First-principles data

GGA-PBEsol predicts that MgPb₂SSe₂ (space group Imm2, #44) (+1.5% uniaxial strain along [100]) (remark: doubtful) has a mean electronic relative permittivity of 13.72 and a long-wavelength refractive index (mean over directions) of 3.704. r²SCAN gives Tl₂SrPbBr₆ (thallium strontium lead bromide) (space group R3, #146) a mean electronic relative permittivity of 3.633, a long-wavelength refractive index (mean over directions) of 1.906 and a birefringence (extraordinary less ordinary index) of -0.040. r²SCAN predicts that Zn₂TiSnO₆ (zinc titanium tin oxide) (space group R3, #146) has a mean electronic relative permittivity of 4.831, a long-wavelength refractive index (mean over directions) of 2.198 and a birefringence (extraordinary less ordinary index) of -0.165. r²SCAN predicts that Fr₃ScF₆ (francium scandium fluoride) (space group I4/m, #87) has a mean electronic relative permittivity of 2.366, a long-wavelength refractive index (mean over directions) of 1.538 and a birefringence (extraordinary less ordinary index) of 0.008.